Formula & Symmetry & Case & Theory & Remark & Result \\
\hline
AlN & - & B(Al)-S(N) complex, spin-1/2 center with charge 0, near-Cs symmetry & HSE06 & this charge is never the stable one & total net spin on aluminum atoms 0.27 electrons; total net spin on boron atoms 0.47 electrons; total net spin on nitrogen atoms 0.24 electrons; total net spin on sulfur atoms 0.01 electrons \\
α-Al2O3 & R-3c, No. 167 & Co(Al), charge state +1, total spin 1/2, approximate point group C3 & DD-PBE0 on HSE06 geometries & - & total net spin on aluminum atoms 0.01 electrons; total net spin on cobalt atoms 1.18 electrons; total net spin on oxygen atoms -0.18 electrons \\